According to r²SCAN, 33R-carborundum (under biaxial strain of +1.5% in the (0001) plane) has a static dielectric constant of 10. In the lab, unstrained SiC (wurtzite, P63mc) shows a static permittivity of 10 (298 K). According to PBEsol, ZnAlGaSe2STe [P1] has a static dielectric constant of 10.